Crystal & System & Functional & Remark & Result \\
\hline
bare Mo(110) as against amorphous HfO₂ with 6.7 × 10¹⁴ OH/cm² & initial uptake of tetrakis(dimethylamido)hafnium after the inhibitor butanal (100 Pa; a layer with a one-molecule gap in each cell wherever it stays), p_precursor = 10 Pa & transition-state theory on optB88-vdW//r2SCAN+rVV10 (no better than guessing on published processes) & r2SCAN+rVV10 missed its lab check on sticking probabilities; first steps on ideal surfaces, not a film's selectivity; one patch of a glass that a learned potential made; this approach missed its lab check on selectivity; uptake on HfO2 is rough; uptake on Mo(110) may be too high & log10 of the uptake rate on Mo(110) over that on HfO2 (150 °C) -24.0; log10 of the uptake rate on Mo(110) over that on HfO2 (250 °C) -21.3; log10 of the uptake rate on Mo(110) over that on HfO2 (350 °C) -19.5 \\
isolated N⁰–Al⁰ atom pair & unrestricted formalism, lowest electronic state obtained & scalar-relativistic r2SCAN & - & expectation value of S² (0.7 Å apart) 0.00; expectation value of S² (0.8 Å apart) 0.00; expectation value of S² (0.9 Å apart) 0.00; expectation value of S² (1 Å apart) 0.00; expectation value of S² (1.1 Å apart) 0.45; expectation value of S² (1.2 Å apart) 0.64 \\